Crystal	Method	Phonon energy below which half of the resistivity at 77 K lies [meV]
Heusler Ni2TiGa	r²SCAN	9.8